GdKO3Pd in C2/m / DFT (r2SCAN) / largest on-site spin moment (sphere-integrated): 6.85 μB
Ag2S6TeV3 in Amm2 / DFT (r2SCAN) / λ at the reflectance dip: 400 nm / R_min at the reflectivity dip: 33 %
C21H30AgF6Sb in R3 / hybrid DFT (HSE06) / calculated band-gap energy: 4.6 eV
Fe2Pd8Pt in Immm / DFT (r2SCAN) / average Fe Bader charge: 0.85 e / average Pd Bader charge: -0.18 e / average Pt Bader charge: -0.27 e
Co3Cr2Zn in P4/mmm / DFT (r2SCAN) / absorptive part of the interband relative permittivity at 0.5 eV: 62 / absorptive part of the interband relative permittivity at 0.75 eV: 41 / absorptive part of the interband relative permittivity at 1 eV: 28 / absorptive part of the interband relative permittivity at 1.25 eV: 30 / absorptive part of the interband relative permittivity at 1.5 eV: 29 / absorptive part of the interband relative permittivity at 2 eV: 36
DyMo2O9Sb in C2/c / DFT (r2SCAN) / dysprosium 5d occupation number per atom: 1.1 / DOS-weighted average of E − E_VBM over occupied Dy 5d states: -3.46 eV / molybdenum 4d occupation number per atom: 3.4 / DOS-weighted average of E − E_VBM over occupied Mo 4d states: -4.28 eV / antimony 5s occupation number per atom: 1.5 / DOS-weighted average of E − E_VBM over occupied Sb 5s states: -5.60 eV
Bi8S3 in R-3m / r²SCAN+rVV10 / stiffness matrix element C11: 87.3 GPa / stiffness matrix element C12: 31.3 GPa / stiffness matrix element C13: 26.7 GPa / stiffness matrix element C33: 34.0 GPa / stiffness matrix element C44: 21.5 GPa / stiffness matrix element C14: -11.7 GPa
CaF6MnZn in P-31c / r²SCAN+U / density-of-states mass of conduction electrons: 0.54 m_e / conduction-band effective DOS at 300 K: 9.9e+18 cm^-3 / ΔE to next CB (same spin): 1.71 eV / effective mass of a hole (m*h): 31 m_e / density of states effective mass of holes: 31 m_e / valence band effective density of states Nv at 300 K: 4.4e+21 cm^-3
HfPbRb2Te4 in P2/m / r²SCAN+rVV10 / atomic volume: 36 Å³/atom
La3RuSb in Pnma / r²SCAN+rVV10 / product of resistivity and electron mean free path along the least favourable axis: 87.5 ×10⁻¹⁶ Ω m²
AlBi2LiRb2 in Ibam / r²SCAN + spin-orbit coupling / spin-splitting energy ΔE (VB): 0.00 meV / valence-band spin-splitting coefficient α: 0.00 eV Å / magnitude of the conduction-band spin splitting: 0.00 meV / spin-splitting coefficient αCB: 0.00 eV Å
Ag3O12Ti4Y in Im-3 / DFT (r2SCAN) / reflectivity for light of wavelength 450 nm: 23 % / reflectivity for light of wavelength 550 nm: 27 % / reflectivity for light of wavelength 633 nm: 29 % / reflectivity for light of wavelength 650 nm: 29 %
Sb4Se3 in R-3m / r²SCAN+rVV10 / average Sb Bader charge: 0.51 e / average Se Bader charge: -0.67 e
La2MgNSn in P4/mmm / DFT (r2SCAN) / Drude plasma frequency: 3.54 eV / vF,rms: 4.95 ×10⁵ m/s / product of resistivity and mean free path: 19.7 ×10⁻¹⁶ Ω m² / minimum unscreened plasma frequency: 3.38 eV / largest intraband plasma frequency: 3.84 eV / best-axis ρλ: 17.3 ×10⁻¹⁶ Ω m²
Ni3Ti in P6_3/mmc / DFT (r2SCAN) / real relative permittivity (n² − k²) at 633 nm: 13 / imaginary dielectric function ε2(633 nm): 45
F6FeNa in P4_2nm / r²SCAN+U / mean atoms-in-molecules (AIM) basin volume for Na: 8.5 Å^3 / mean atoms-in-molecules (AIM) basin volume for Fe: 5.6 Å^3 / mean atoms-in-molecules (AIM) basin volume for F: 16.3 Å^3
AlMn3Nb2 in P6_3/mmc / DFT (r2SCAN) / bulk modulus B0: 113 GPa
CoF2N2 in P-3m1 / r²SCAN+rVV10 / ab-plane effective electron mass: 21 m_e
AgAl2Ca8 in Immm / DFT (r2SCAN) / stiffness matrix element C11: 50.2 GPa / stiffness matrix element C12: 18.4 GPa / stiffness matrix element C13: 17.7 GPa / stiffness matrix element C22: 36.5 GPa / stiffness matrix element C23: 15.7 GPa / stiffness matrix element C33: 45.2 GPa
CdPuRbS3 in P2_1/m / r²SCAN+rVV10 / effective mass of holes in the b direction: 0.42 m_e / hole effective mass along the a axis: 5.6 m_e
Ba5CrN5 in C2/m / r²SCAN+rVV10 / barium 5p occupation number per atom: 5.9 / DOS-weighted average of E − E_VBM over occupied Ba 5p states: -13.22 eV / chromium 3d occupation number per atom: 4.2 / DOS-weighted average of E − E_VBM over occupied Cr 3d states: -4.16 eV / nitrogen 2p occupation number per atom: 4.4 / DOS-weighted average of E − E_VBM over occupied N 2p states: -2.59 eV
FeCo2RhN in P4/mmm / DFT (r2SCAN) / unscreened Drude plasma energy: 3.79 eV / smallest eigenvalue of the unscreened plasma frequency tensor: 3.66 eV / first (lowest) plasmon energy: 9.45 eV / solar energy absorption of an opaque layer: 43 % / T_vis of a 10 nm film: 18 % / hyperbolic bandwidth: 0.00 eV
Hf4PtZn3 in Pmm2 / DFT (r2SCAN) / abs. cross section per particle volume (small sphere in water, 400–700 nm): 21 μm²/μm³ / abs. cross section per particle volume (small sphere in water, 700–1350 nm): 5.6 μm²/μm³
AgCaErTe3 in P2_1/m / r²SCAN+rVV10 shifted to the HSE06 gap / refractive index n for 589 nm light polarised at 7° to the c axis: 3.24 / refractive index n along [010] at λ = 589 nm: 3.37 / refractive index nearly perpendicular to (100) at a wavelength of 589 nm: 3.44